According to r2SCAN+U, sodium yttrium cobalt fluoride (NaYCo2F8) [Cmmm, no. 65] has a cell volume per atom of 13 Å^3/atom.
According to r²SCAN, intermetallic Y3RhPd2Sn3 [P-62m, no. 189] has a cell volume per atom of 21 Å^3/atom.
At the r²SCAN level, Mg4Zn2Ga [R-3m] (remark: elastically unstable) shows a stiffness coefficient c11 of 73.5 GPa, a stiffness coefficient c12 of 46.9 GPa, a stiffness coefficient c13 of 26.3 GPa, a stiffness coefficient c33 of 78.5 GPa, a stiffness coefficient c44 of 15.4 GPa and a stiffness coefficient c14 of -15.3 GPa.
According to r²SCAN, lanthanum iridium germanide (La4IrGe2) [C2/m, no. 12] has a minimum Ge–Ge interatomic distance of 2.66 Å and a shortest La–Ir distance of 2.75 Å.
At the r2SCAN+rVV10 level, silver tantalum sulfide (AgTa2S4) [P3m1, no. 156] shows an unscreened intraband plasma energy of 2.53 eV, a minimum unscreened ħω_p over polarizations of 0.51 eV, a position of the lowest plasmon resonance of 0.91 eV, an optical transparency window width ΔE above the plasmon of 0.24 eV, a solar absorptivity of the opaque material of 68 % and a visible light transmission (VLT) through a 10 nm film of 61 %.
At the r²SCAN level, B2EuH8 [Pbcn, no. 60] shows a hull distance of 6 meV/atom, a crystal binding energy relative to isolated atoms of 3.43 eV per atom and a volumetric mass density of 2.87 g cm⁻³.
According to r²SCAN, intermetallic Sr4Au2In5 [P2/m, no. 10] has an interband imaginary permittivity ε″ at 0.5 eV of 82, an interband imaginary permittivity ε″ at 0.75 eV of 52, an interband imaginary permittivity ε″ at 1 eV of 33, an interband imaginary permittivity ε″ at 1.25 eV of 24, an interband imaginary permittivity ε″ at 1.5 eV of 17 and an interband imaginary permittivity ε″ at 2 eV of 10.
According to r²SCAN, intermetallic YScMo2 [P4mm, no. 99] has a DOS(EF) of 0.87 per eV per atom.
According to r²SCAN, platinum silver germanide (Pt2AgGe4) [C2/m, no. 12] has a stiffness coefficient c46 of -4.9 GPa.
At the r²SCAN level, intermetallic La2Mg4RuIr [Amm2, no. 38] shows a stiffness coefficient c11 of 68.9 GPa, a stiffness coefficient c12 of 53.9 GPa, a stiffness coefficient c13 of 40.6 GPa, a stiffness coefficient c22 of 81.5 GPa, a stiffness coefficient c23 of 30.4 GPa and a stiffness coefficient c33 of 102 GPa.
At the r²SCAN level, intermetallic Ti3Mn2Al3 [Immm, no. 71] shows a calculated bandgap of 0.0 eV.
According to r²SCAN, intermetallic Ti2TaPb [P4/mmm, no. 123] has an avg. Bader charge (Ti) of 0.91 e, an avg. Bader charge (Ta) of -0.72 e and an avg. Bader charge (Pb) of -1.09 e.
At the r²SCAN level, Ba4Ga6O12S [I-43m] shows an incompressibility of 78 GPa.
According to r2SCAN+rVV10, Sr2Sn(Se4)(OH)6·6H2O [P-1, no. 2] has an in-plane electron effective mass of 0.34 m_0, an electron DOS effective mass of 1.5 m_0, a NC (300 K) of 4.8e+19 cm^-3, a spacing of the two lowest CBs of 1.06 eV, a hole effective mass of 2.6 m_0 and a hole mass mh along the layers of 1.7 m_0.
According to r²SCAN, strontium silver gallium germanide (Sr2AgGa4Ge3) [P-4m2, no. 115] has a plasma energy ħω_p of 4.27 eV, a root mean square (RMS) electron velocity on the Fermi surface of 7.03 ×10⁵ m/s, a product of resistivity and mean free path of 21.6 ×10⁻¹⁶ Ω m², a smallest intraband plasma frequency of 1.40 eV, a Drude plasma energy (maximum over directions) of 5.14 eV and a figure of merit ρλ along the optimal transport axis of 15.4 ×10⁻¹⁶ Ω m².
At the r²SCAN level, SrSi [Cmcm] shows an avg. Bader charge (Sr) of 1.29 e and an avg. Bader charge (Si) of -1.29 e.